DFT results

freestanding (101)-oriented tetragonal Hf0.5Zr0.5O2 (P42/nmc) thin film with a thickness of 5 cation layers, Miller indices referred to a 3.6 × 3.6 × 5.2 Å cell, alternating Hf and Zr planes, 3 HCl adsorbed per 45 Å² cell on each surface
functional: PBEsol on r2SCAN+rVV10 geometries
remark: not checked against measurements; it may have no barrier to the lower form; sensitive to the arrangement of H; only metastable
abs. face-to-face vacuum-level offset: 0.35 eV

substrate-free film of 10 cation layers cut parallel to (11-20) from a wurtzite-type AlN crystal (P63mc), double-sided HCl adsorption, 1 per side per 27 Å² cell
functional: PBEsol on r2SCAN+rVV10 geometries
remark: not checked against measurements; sensitive to the arrangement of H
abs. face-to-face vacuum-level offset: 0.00 eV